Computed values

[LDA on r2SCAN geometries] cubic InAs [F-43m], anti-phase boundary on the (110) plane, offset in-plane from the ideal structure, biaxially tensile-strained by 2% parallel to the plane (remark: not checked against measurements): fault energy = 343 mJ/m²